Computed values

When Sr₂PbO₄ (strontium orthoplumbate) (No. 64) is calculated with PBEsol, the highest Gamma-point phonon wavenumber of the calculated cell is 619.4 cm-1.
When Na₄AuBr₂Cl (No. 10) is calculated with PET-OMAD-S (machine-learned potential), the cell volume per atom is 25.2 Å³ per atom.
We ran HSE06+D3(BJ) on ZrNb2ReS8 (P3m1) (+1.6% biaxial strain in the (0001) plane, other dimensions held) and found that its DOS near E_F (about ±0.4 eV) is 0.305 states/eV per atom, its spin polarization near E_F is -34.86 %, its maximum atom-resolved spin moment is 0.538 μB, its energy relative to the unstrained structure is 7.730 meV atom⁻¹ and its average in-plane stress (σ_xx + σ_yy)/2 (tensile > 0) is 4.060 GPa.
When ScPt5Si (P4/mmm) is calculated with PET-MAD-S 1.6 (machine-learned potential), the lowest zone-centre optic mode frequency (negative when imaginary) is 64.67 cm-1.
When Ag₂Zn₅Al (No. 139) is calculated with r²SCAN+SOC, the DOS near E_F (about ±0.2 eV) is 0.301 states/eV per atom.
We ran PBEsol on Sc3W2Se (Immm) and found that its DOS near E_F (about ±0.2 eV) is 1.141 states/eV per atom.
When MgInGa₄S₈ (No. 216) (-3% uniaxial strain along [111], other dimensions held) is calculated with MVS, the DOS near E_F (about ±0.4 eV) is 0.165 states/eV per atom.
When K3RbTl4S4 (P3m1) is calculated with r2SCAN, the enthalpy of formation is -0.87 eV per atom.
We ran r2SCAN on ordered Si₀.₅Ge₀.₅ (No. 95) (+2.4% uniaxial strain along [001]) and found that its lattice constant a is 5.513 Å, its c-axis length is 5.680 Å, its theoretical density is 3.874 g cm⁻³, its average nearest-neighbor distance ⟨d_NN⟩ is 2.394 Å, its distance from germanium to the closest atom in its first coordination shell is 2.411 Å and its d_max from Ge to its first coordination shell is 2.448 Å.
We ran revTPSS on Ti₂Rh (No. 139) (-1% uniaxial strain along [001]) and found that its calculated energy band gap is 0.00 eV. Experimentally, unstrained Ti2Rh (phase not stated) has a band gap of 0 eV (a metal, no gap).
When Li₂MnSnSe₄ (No. 82) is calculated with HSE06, the calculated energy band gap is 2.60 eV. As measured, Li2MnSnSe4 (orthorhombic) has a band gap of 2.03 eV.
We ran PET-OMat-S (machine-learned potential) on Ca₃S₂Se (No. 164) and found that its enthalpy of formation is -2.11 eV per atom.